Crystal  Case  Theory  Remark  Hf 4f7/2 chemical shift referenced to the substrate's own Hf 4f7/2 line [eV]
bare monoclinic HfO2(-111)  surface Hf atom (bonded to 6 O, and to O of the adsorbate; 1.3 Å below the adsorbate-free surface's top heavy atom) beside intact adsorbed CO2, coverage 0.76 per nm²  HSE06 ΔSCF on r2SCAN+rVV10 geometries  its lab check passed, but had no case like this; less sure for a transition metal in a compound  0.14